Crystal & Case & Functional & Remark & Shortest Si–Ni bond [angstrom] & Si-Ni bond length (max) [angstrom] & Bond length d(Si-Si) [angstrom] & Surface–adsorbate Si–C bond length [angstrom] \\
\hline
bare NiSi(010), in the setting Pnma, whose b is the shortest axis & surface Si atom (bonded to 4 Ni and Si, and to C of the adsorbate; 0.1 Å above the adsorbate-free surface's top heavy atom) beside intact adsorbed MgCp2, coverage 0.89 per nm² & r²SCAN+rVV10 & the thin slab distorts; the surface is metastable, as it has a lower form; partly dissociated, with a bond stretched by over 18%; at best metastable, as a reacted form is lower & 2.29 & 2.43 & 2.52 & 2.00 \\